Within HSE06 with spin–orbit coupling, p-type conduction in Y₄TiO₄Se₄ (C2/m) is found to have a maximum power factor per unit relaxation time (PF/τ) at room temperature of 13 ×10¹⁰ W/(m K² s), a maximum power factor per unit relaxation time (PF/τ) at 600 K of 33 ×10¹⁰ W/(m K² s) and a maximum power factor per unit relaxation time (PF/τ) at 900 K of 45 ×10¹⁰ W/(m K² s).
Within HSE06 with spin–orbit coupling, mobile electrons in SrPdF₄ (I4/mcm) is found to have a maximum power factor per unit relaxation time (PF/τ) at room temperature of 13 ×10¹⁰ W/(m K² s), a maximum power factor per unit relaxation time (PF/τ) at 600 K of 25 ×10¹⁰ W/(m K² s) and a maximum power factor per unit relaxation time (PF/τ) at 900 K of 28 ×10¹⁰ W/(m K² s).
Within r2SCAN with spin–orbit coupling, mobile electrons in SnBS₃ (P2₁/c) is found to have a maximum power factor per unit relaxation time (PF/τ) at room temperature of 11 ×10¹⁰ W/(m K² s), a maximum power factor per unit relaxation time (PF/τ) at 600 K of 28 ×10¹⁰ W/(m K² s) and a maximum power factor per unit relaxation time (PF/τ) at 900 K of 39 ×10¹⁰ W/(m K² s).
Within r2SCAN with spin–orbit coupling, electrons in RbLiBr2 (Cmcm) is found to have a maximum power factor per unit relaxation time (PF/τ) at room temperature of 2.6 ×10¹⁰ W/(m K² s), a maximum power factor per unit relaxation time (PF/τ) at 600 K of 7.1 ×10¹⁰ W/(m K² s) and a maximum power factor per unit relaxation time (PF/τ) at 900 K of 13 ×10¹⁰ W/(m K² s).
Within HSE06 with spin–orbit coupling, mobile electrons in Zn₄Se₃S (R3m) is found to have a maximum power factor per unit relaxation time (PF/τ) at room temperature of 1.6 ×10¹⁰ W/(m K² s), a maximum power factor per unit relaxation time (PF/τ) at 600 K of 4.3 ×10¹⁰ W/(m K² s) and a maximum power factor per unit relaxation time (PF/τ) at 900 K of 7.7 ×10¹⁰ W/(m K² s).
Within HSE06 with spin–orbit coupling, holes in MgGa2TiO6 (R3) is found to have a maximum power factor per unit relaxation time (PF/τ) at room temperature of 21 ×10¹⁰ W/(m K² s), a maximum power factor per unit relaxation time (PF/τ) at 600 K of 40 ×10¹⁰ W/(m K² s) and a maximum power factor per unit relaxation time (PF/τ) at 900 K of 44 ×10¹⁰ W/(m K² s).
P-type conduction in Ag₂SiP₂ (I4̄2d) was studied in HSE06 with spin–orbit coupling, where its maximum power factor per unit relaxation time (PF/τ) at room temperature equals 7.2 ×10¹⁰ W/(m K² s), its maximum power factor per unit relaxation time (PF/τ) at 600 K equals 24 ×10¹⁰ W/(m K² s) and its maximum power factor per unit relaxation time (PF/τ) at 900 K equals 40 ×10¹⁰ W/(m K² s).
Mobile electrons in Na₂SeO₄ (Fddd) was studied in HSE06 with spin–orbit coupling, where its maximum power factor per unit relaxation time (PF/τ) at room temperature equals 3.0 ×10¹⁰ W/(m K² s), its maximum power factor per unit relaxation time (PF/τ) at 600 K equals 8.2 ×10¹⁰ W/(m K² s) and its maximum power factor per unit relaxation time (PF/τ) at 900 K equals 15 ×10¹⁰ W/(m K² s).
Mobile electrons in AuSbF₆ (Fm3̄m) was studied in r2SCAN with spin–orbit coupling (remark: The undoped crystal's own electrons and holes change the coefficient by 10 μV/K or more up to 10¹⁹ per cm³ at 600 K and up to 10¹⁹ at 900 K, and the second set's often at heavier doping and lower temperature too. Those values hang on the gap, and on giving electrons and holes the same relaxation time. r2SCAN usually makes a gap too narrow. HSE06 gives these bands a gap of 1.70 eV), where its maximum power factor per unit relaxation time (PF/τ) at room temperature equals 3.0 ×10¹⁰ W/(m K² s), its maximum power factor per unit relaxation time (PF/τ) at 600 K equals 8.4 ×10¹⁰ W/(m K² s) and its maximum power factor per unit relaxation time (PF/τ) at 900 K equals 15 ×10¹⁰ W/(m K² s).
P-type conduction in Ca₂YBiO₆ (R3) was studied in r2SCAN with spin–orbit coupling (remark: The holes are so heavy that they may hop rather than move in bands, which the calculation assumes), where its maximum power factor per unit relaxation time (PF/τ) at room temperature equals 18 ×10¹⁰ W/(m K² s), its maximum power factor per unit relaxation time (PF/τ) at 600 K equals 20 ×10¹⁰ W/(m K² s) and its maximum power factor per unit relaxation time (PF/τ) at 900 K equals 20 ×10¹⁰ W/(m K² s).
P-type conduction in spinel AgIn₅S₈ was studied in r2SCAN with spin–orbit coupling (remark: The undoped crystal's own electrons and holes change the coefficient by 10 μV/K or more up to 10¹⁹ per cm³ at 600 K and up to 10²⁰ at 900 K, and the second set's often at heavier doping and lower temperature too. Those values, of which some even have their sign reversed, hang on the gap, and on giving electrons and holes the same relaxation time. r2SCAN usually makes a gap too narrow. HSE06 gives these bands a gap of 0.95 eV), where its maximum power factor per unit relaxation time (PF/τ) at room temperature equals 36 ×10¹⁰ W/(m K² s), its maximum power factor per unit relaxation time (PF/τ) at 600 K equals 46 ×10¹⁰ W/(m K² s) and its maximum power factor per unit relaxation time (PF/τ) at 900 K equals 48 ×10¹⁰ W/(m K² s).
Within DFT-HSE06, mobile electrons in zircon-type SmAsO₄ is found to have a maximum PF/τ at 900 K with a Seebeck coefficient of at least 100 μV/K in magnitude of 14 ×10¹⁰ W/(m K² s).
P-type conduction in beta-CuI (P6₃mc) was studied in r2SCAN with spin–orbit coupling, where its maximum power factor per unit relaxation time (PF/τ) at room temperature equals 6.0 ×10¹⁰ W/(m K² s), its maximum power factor per unit relaxation time (PF/τ) at 600 K equals 17 ×10¹⁰ W/(m K² s) and its maximum power factor per unit relaxation time (PF/τ) at 900 K equals 34 ×10¹⁰ W/(m K² s).
Within HSE06 with spin–orbit coupling, holes in Sr2P4O12·6H2O (P-1) (remark: The holes are so heavy that they may hop rather than move in bands, which the calculation assumes) is found to have a maximum power factor per unit relaxation time (PF/τ) at room temperature of 3.7 ×10¹⁰ W/(m K² s), a maximum power factor per unit relaxation time (PF/τ) at 600 K of 4.2 ×10¹⁰ W/(m K² s) and a maximum power factor per unit relaxation time (PF/τ) at 900 K of 4.3 ×10¹⁰ W/(m K² s).
Within r2SCAN with spin–orbit coupling, p-type conduction in LiYMo₂O₈ (P1̄) (remark: The holes are so heavy that they may hop rather than move in bands, which the calculation assumes) is found to have a maximum power factor per unit relaxation time (PF/τ) at room temperature of 12 ×10¹⁰ W/(m K² s), a maximum power factor per unit relaxation time (PF/τ) at 600 K of 18 ×10¹⁰ W/(m K² s) and a maximum power factor per unit relaxation time (PF/τ) at 900 K of 20 ×10¹⁰ W/(m K² s).
Within r2SCAN with spin–orbit coupling, p-type conduction in SbP₃O₉ (Cc) (remark: The holes are so heavy that they may hop rather than move in bands, which the calculation assumes) is found to have a maximum power factor per unit relaxation time (PF/τ) at room temperature of 5.7 ×10¹⁰ W/(m K² s), a maximum power factor per unit relaxation time (PF/τ) at 600 K of 5.2 ×10¹⁰ W/(m K² s) and a maximum power factor per unit relaxation time (PF/τ) at 900 K of 4.1 ×10¹⁰ W/(m K² s).